DFT results

Calculations on the (010) surface of In4 Sn1 (C2/m, monoclinic) (5.3-Å-thick slab) with PBE yield an average DOS within approximately ±0.2 eV of the Fermi level of 0.518 states/eV per atom.